Calculated properties

compound  symmetry  functional  shear modulus G [GPa]  Young modulus [GPa]
tetragonal Pt11Ge6  P-4m2, no. 115  DFT (PBEsol)  44  122
cubic MnFeAs  F-43m, no. 216  DFT (r2SCAN)  56  139
HfTe3  P21/m  r2SCAN+D4  18  44
Hg3Cd4O6(OH)Cl  P2/m  r2SCAN+rVV10  17  45
orthorhombic Cs2AgTaTe4  Fddd, no. 70  DFT (r2SCAN)  6  15
Zr3NiPt2In2Sb  Imm2  DFT (r2SCAN)  54  143
cubic PdBi2  Pa-3, no. 205  r2SCAN+rVV10  19  54
trigonal Ca20PbHgSn6As6Se18  P-31m, no. 162  r2SCAN+rVV10  28  69
orthorhombic AsPSe3  Pnn2, no. 34  r2SCAN+D4  11  27
cubic Ac3Au3Sb4  I-43d, no. 220  DFT (r2SCAN)  35  91
Pb4Ir3WO14  R-3m  DFT (r2SCAN)  84  214
Y2RhIrW2O12  Pc  DFT (r2SCAN)  83  216